DFT results

compound; space group; system; theory; remark; result
Hf2S3Se; -; neutral Hf vacancy (next to 5 S and 1 Se) in a sheet, 36-atom cell; DFT-HSE06; doubtful; EA 4.72 eV
LiScTe2; R3m; (11-20) surface, 9.2 Å film; DFT-r2SCAN; doubtful: it includes the strain energy of another functional's geometry; surface energy 0.08 J m⁻²
CuZr2; C2/m; (110) surface, slab thickness = 12.0 Å; DFT-PBEsol; -; "avg. NN distance rNN 2.621 Å; separation of the film's two opposite outermost atomic planes 11.01 Å; smallest interatomic separation 2.481 Å"
Eu3Zn6As5P; P31m; -; MACE-MPA-0 (machine-learned potential); -; average volume per atom 21.7 A^3/atom
ZrW2; Fd-3m; vanadium atom occupying a W lattice site, 1 of 16 replaced; DFT-r2SCAN; -; D(E) averaged from about 0.4 eV below to about 0.4 eV above EF 0.494 states/eV per atom
RbKCl2; R-3m; (11-20) surface, 9.0 Å film; PBE0@PBE; -; ionization potential 7.19 eV
strontium difluoride (SrF2); -; (110) film, thickness ≈ 8 Å, Ba substituted for the outermost Sr; HSE06@PBE; -; calculated band gap 7.20 eV
BaSrHf6O12; R3m; -; LAK; doubtful: it includes the strain energy of another functional's geometry; formation energy -3.09 eV atom⁻¹
In5Ga3O12; P1; -; DFT-PBE; -; energy relative to the composition-weighted average of In2O3 and Ga2O3 in their Pbcn forms 14.29 meV per atom
Sn3GeSe8; P-3m1; sheet, 1L; PBE+D3(BJ); -; cleaving energy 0.38 J m⁻²
InGaO3; R-3; (0001) surface, 18.6 Å film; DFT (LDA); -; surface energy 1.40 J m⁻²
Sn2GeSe6; P-31m; sheet, 3 layers; PBE+D3(BJ); -; cleaving energy 0.37 J m⁻²
LaSO; Cmce; (110) surface, slab thickness = 5.4 Å; BLYP+D3(BJ); -; EA 1.26 eV
Mo2Te3S; Cm; sheet, 2 layers; r2SCAN+rVV10; -; "avg. NN distance rNN 2.562 Å; thickness between the outermost atoms 10.79 Å; mean spacing of neighbouring layers 7.053 Å"
HgCdSTe; P3m1; (11-20) surface, 6.6 Å film; CHGNet 0.3.0 (machine-learned potential); -; surface energy 0.06 J m⁻²
Al5InGa2Te3Se5; Pm; -; DFT (LDA); doubtful: it includes the strain energy of another functional's geometry; energy relative to the composition-weighted average of In6Ga2Te3Se5 and Al6Ga2Te3Se5 in their Pm forms -3.338 meV per atom